Calculated properties

When gaseous Se(SiH3)Cl (name: chloro(silyl)selenium) is calculated with r2SCAN-D4//ωB97X-D3(BJ) (remark: not checked against measurements), the ionisation energy (vertical) is 9.05 eV, the first adiabatic ionization energy is 8.84 eV, the VEA is 0.71 eV, the EA_ad is 2.11 eV and the anion VDE is 3.47 eV.
We ran B2GP-PLYP-D3(BJ)//ωB97X-D3(BJ) on gaseous TaHCl2 (name: dichlorohydridotantalum) (remark: not checked against measurements) and found that its ionisation energy (vertical) is 7.99 eV, its first adiabatic ionization energy is 7.75 eV and its VEA is 1.03 eV.